Calculated properties

| compound | space group | case | functional | remark | result |
|---|---|---|---|---|---|
| MoSBr | F-43m | temperature: 900, bands: hse06, carriers: electrons, doping: 19 | AMSET without the carriers' screening of phonons (r2SCAN's bands fitted to HSE06's, with spin-orbit coupling) | - | AMSET-calculated electron mobility μe at 900 K 21 cm2/V·s; second-best-axis μn at 900 K computed with AMSET 21 cm2/V·s; ratio of POP to total scattering rate for electrons in the pristine crystal at T = 900 K 82 %; polar optical phonon scattering rate of electrons in the pure crystal at 900 K 74.3 per ps; μn from AMSET at 900 K and 10¹⁹ electrons/cm³ 16 cm2/V·s; electrical conductivity σ calculated with AMSET for 10¹⁹ cm⁻³ electron doping at 900 K 26 S/cm |
| LaPtAl3 | I4mm | (110) surface | r2SCAN meta-GGA | - | surface energy γ 1.42 J/m^2 |
| B2GeTe | #122 | - | r2SCAN meta-GGA | - | high-frequency dielectric constant ε∞ (r2SCAN) 11.27 |
| Cu2WSe4 | I-42m | temperature: 300 | derived from AMSET without the carriers' screening of phonons (r2SCAN's bands fitted to HSE06's, with spin-orbit coupling), and from the phonons' Boltzmann equation (r2SCAN+rVV10) | - | figure of merit zT at 600 K and optimal hole doping, with κl scaled from its 300 K value 0.6 |
| GdO6Ta3(11-20) slab | #182 | - | r2SCAN meta-GGA | - | surface energy γ 1.82 J/m^2 |
| BiCs2Sb | #14 | - | r2SCAN+rVV10 | - | incompressibility 14 GPa |
| AsCsO6Te | #149 | temperature: 300 | Boltzmann equation in r2SCAN | - | average κL (r2SCAN, 300 K) 6.22 W/m-K; smallest eigenvalue of the κL tensor at 300 K (r2SCAN-BTE) 1.21 W/m-K; κph anisotropy ratio (max/min, 300 K, r2SCAN-BTE) 7.21; r2SCAN BTE mode-averaged phonon linewidth normalized by frequency at 300 K 1.10 %; r2SCAN BTE coherent share of κ_lat at 300 K 2.04 % |
| MoO3 | P63/m | - | r2SCAN meta-GGA | with a line 87% as strong at 217 cm⁻¹ | dominant Raman peak position (120–400 cm⁻¹ window) 253 cm^-1 |
| In3SnO6 | Ibca | - | r2SCAN meta-GGA | - | difference in %R between polarizations (λ = 633 nm) 1 points; average interband ε2 from 800 to 2500 nm 4.5; spectrally averaged (700–1350 nm) volume-normalised absorption of a small nanosphere in water 36.3 μm² per μm³; spectrally averaged (400–700 nm) volume-normalised absorption of a small nanosphere in water 3.8 μm² per μm³ |
| Mg3O2Sc9(10-11) slab | #164 | - | r2SCAN meta-GGA | - | surface energy γ 1.23 J/m^2 |
| FeSi3 | P21/m | - | r2SCAN with spin-orbit coupling | - | E_inv (r2SCAN, negative for inverted bands) -0.34 eV |
| AuIn3Li2Pd2Ti3(001) slab | #107 | - | r2SCAN meta-GGA | - | surface energy γ 0.63 J/m^2 |